Simulation summary

compound  space group  system  functional  energy relative to the Cm order with 75% unlike pairs [meV/atom]
ordered Sn0.375Ge0.625Se  #8  Cm chemical order, 25% hetero-pairs  r²SCAN+rVV10  4.297